crystal & space group & case & observed & functional & longitudinal speed of sound in a polycrystal [km/s] & transverse speed of sound in a polycrystal [km/s] & elastic Debye temperature [K] \\
\hline
Co₄HfZrSi₄ (cobalt hafnium zirconium silicide) & Cmmm & - & - & PBEsol & 6.759 & 3.850 & 541.1 \\
rock-salt CsCl & Fm-3m & - & CsCl (CsCl structure, Pm-3m): longitudinal speed of sound = 2.839 km/s (polycrystal, derived from elastic constants and density, VRH average); CsCl (CsCl type, Pm-3m): transverse speed of sound = 1.576 km/s (293 K, Hill average from single-crystal constants, ultrasonic pulse); CsCl (Pm-3m): Debye temperature = 168 K & PET-OMAD-S (machine-learned potential) & 2.612 & 1.385 & 133.8 \\
B₄SbP₃ & P4̄3m & - & - & PET-OMAD-S (machine-learned potential) & 8.299 & 5.121 & 716.8 \\
CuAu-type GaInP₂ & - & +2% biaxial strain in the (001) plane & - & PBEsol & 5.214 & 2.975 & 345.6 \\
BeTe (beryllium telluride) & F4̄3m & - & - & PBEsol & 4.726 & 2.816 & 330.8 \\
antifluorite Rb₂Te & - & - & - & PET-OMAD-S (machine-learned potential) & 2.477 & 1.338 & 120.8 \\
B1 PbSe & - & - & longitudinal speed of sound = 3200 m/s, or 3.2 km/s (300 K, ultrasonic pulse-echo), transverse speed of sound = 1750 m/s (300 K, ultrasonic pulse-echo), Debye temperature = 138 K (cubic, single crystal) & LDA & 3.436 & 1.934 & 212.3 \\
antifluorite Rb₂Se & - & -0.75% biaxial strain in the (001) plane & - & PBEsol & 2.770 & 1.454 & 140.0 \\
w-BN & P63mc & - & longitudinal speed of sound = 16000 m/s (wurtzite, orientational average, inelastic X-ray scattering), transverse speed of sound = 11450 m/s (wurtzite, orientational average, inelastic X-ray scattering), Debye temperature = 1460 K (w-BN (wurtzite)) & PBE & 15.97 & 10.53 & 1892 \\
ε-CoSi & - & - & Debye temperature = 625 K (B20, from elastic constants) & PBEsol & 7.759 & 4.325 & 653.6 \\
Lu-In compound LuIn₃ & Pm3̄m & - & Debye temperature = 151 K (single crystal, Grüneisen-Bloch fit to resistivity) & PET-OMAD-S (machine-learned potential) & 3.095 & 1.453 & 170.7 \\
LiIrAl2 & Fm-3m & - & - & PET-OMAD-S (machine-learned potential) & 5.106 & 2.651 & 371.7 \\
K₄Br₃Cl & Pm3̄m & - & - & PBEsol & 3.239 & 1.806 & 184.5 \\
TaMo3 & Fm-3m & - & - & PBEsol & 5.838 & 3.064 & 406.4 \\
PbCl2 & Fm-3m & - & PbCl2 (orthorhombic, Pnma): longitudinal speed of sound = 2.698 km/s (single crystal, 298 K, isotropic Hill average from single-crystal elastic constants, Brillouin scattering), transverse speed of sound = 1.323 km/s (single crystal, 298 K, isotropic Hill average from single-crystal elastic constants, Brillouin scattering), Debye temperature = 148.7 K (298 K, from elastic constants, from Hill average velocities, Brillouin scattering elastic constants) & PET-OMAD-S (machine-learned potential) & 3.217 & 1.418 & 157.6 \\
Li₂ZnGe (lithium zinc germanide) & F4̄3m & - & - & PBEsol & 5.019 & 3.127 & 425.6 \\
wurtzite SiC & - & - & SiC (phase not stated): longitudinal speed of sound = 11.6 km/s, transverse speed of sound = 7.27 km/s (approximate), Debye temperature = 1150 K (300 K) & PBEsol & 12.07 & 7.573 & 1140 \\
NbRuSi (niobium ruthenium silicide) & F4̄3m & - & - & MACE-MPA-0 (machine-learned potential) & 7.171 & 3.519 & 451.1 \\
beta-HgS & F4̄3m & - & HgS (cinnabar, P3121): longitudinal speed of sound = 2.4 km/s, transverse speed of sound = 1.27 km/s; HgS (phase not stated): Debye temperature = 152 K (calorimetric, extrapolated to 0 K) & PET-OMAD-S (machine-learned potential) & 3.175 & 1.347 & 154.4 \\
zinc-blende BP & F-43m & - & Debye temperature = 980 K (sphalerite, approximate, low-temperature form) & LDA & 11.43 & 7.414 & 1078 \\
Tc & Fm-3m & - & Tc (A3, P63/mmc): Debye temperature = 411 K; Tc (hcp, P63/mmc): longitudinal speed of sound = 6220 m/s (polycrystal, 298 K), transverse speed of sound = 3270 m/s (polycrystal, 298 K) & PET-OMAD-S (machine-learned potential) & 5.868 & 2.919 & 403.9 \\
cubic ZrOS & - & - & - & PET-OMAD-S (machine-learned potential) & 6.365 & 3.193 & 430.2 \\
GaAl₃N₄ (gallium aluminum nitride) & I4̄2m & -3% biaxial strain in the (100) plane & - & PBEsol & 9.469 & 5.194 & 790.6 \\
Sc₃InC (scandium indium carbide) & Pm3̄m & on the lattice of Ti3InC & - & LDA & 8.341 & 4.810 & 653.6 \\